DFT results

crystal & case & theory & remark & thermochemical onset at 0 K [eV] \\
\hline
electron-impact cracking of YCl$_2$Br gas to YCl$_2$⁺ + Br + 2e⁻ & - & r²SCAN-D4//ωB97X-D3(BJ) & not checked against measurements & 11.22 \\
dissociative electron capture by gaseous AsH(CF$_3$) to give As(CF$_3$) + H⁻ & - & PBE0-D3(BJ)//ωB97X-D3(BJ) & not checked against measurements & 2.29 \\
dissociative electron capture by gaseous BiOF to give BiF + O⁻ & - & ωB97M-V//ωB97X-D3(BJ) & not checked against measurements & 1.99 \\
gas-phase dissociative ionization e⁻ + AlCpH → AlCp⁺ + H + 2 e⁻ & - & B2GP-PLYP-D3(BJ)//ωB97X-D3(BJ) & not checked against measurements & 8.67 \\
gas-phase dissociative electron attachment e⁻ + GeHMe2Cl → GeHMeCl⁻ + CH3 & - & ωB97M-V//ωB97X-D3(BJ) & not checked against measurements & 1.25 \\
gas-phase dissociative ionization e⁻ + HfF2(NMe2)2 → HfF2(NMe2)⁺ + NMe2 + 2 e⁻ & - & B2GP-PLYP-D3(BJ)//ωB97X-D3(BJ) & not checked against measurements & 10.91 \\
gas-phase dissociative ionization e⁻ + CuCp(py) → Cu(py)⁺ + Cp + 2 e⁻ & py: pyridine & r²SCAN-D4//ωB97X-D3(BJ) & not checked against measurements & 9.02 \\
gas-phase dissociative electron attachment e⁻ + AlCl(OSiMe3) → Al(OSiMe3) + Cl⁻ & - & CCSD(T)//ωB97X-D3(BJ) & not checked against measurements & -0.58 \\
the gas-phase ion-pair formation e⁻ + Rh(hfac)(C2H4) → Rh(hfac)⁻ + C2H4⁺ + e⁻ & hfac: hexafluoroacetylacetonato & B2GP-PLYP-D3(BJ)//ωB97X-D3(BJ) & not checked against measurements & 10.78 \\
the gas-phase ion-pair formation e⁻ + PdCl2(PMe3) → PdCl(PMe3)⁺ + Cl⁻ + e⁻ & - & r²SCAN-D4//ωB97X-D3(BJ) & not checked against measurements & 7.01 \\
the gas-phase dissociative ionization e⁻ + SiMe2(iPr) → SiMe(iPr)⁺ + CH3 + 2 e⁻ & - & r²SCAN-D4//ωB97X-D3(BJ) & not checked against measurements & 10.00 \\
dissociative attachment (e + CaO → Ca + O⁻, gas phase) & - & ωB97M-V//ωB97X-D3(BJ) & not checked against measurements & 2.40 \\
gas-phase dissociative electron attachment e⁻ + SiEt2Cl → SiEtCl⁻ + C2H5 & - & PBE0-D3(BJ)//ωB97X-D3(BJ) & not checked against measurements & 1.35 \\
gas-phase dissociative attachment (e + Co(NH$_2$)$_2$ → NH$_2$ + Co(NH$_2$)⁻) & - & PBE0-D3(BJ)//ωB97X-D3(BJ) & not checked against measurements & 2.60 \\
electron-impact cracking of MoFCl gas to MoF⁺ + Cl + 2e⁻ & - & r²SCAN-D4//ωB97X-D3(BJ) & not checked against measurements & 12.33 \\
dissociative (e,2e) reaction of gas-phase BS leading to S⁺ and atomic B & - & CCSD(T)//ωB97X-D3(BJ) & not checked against measurements & 15.89 \\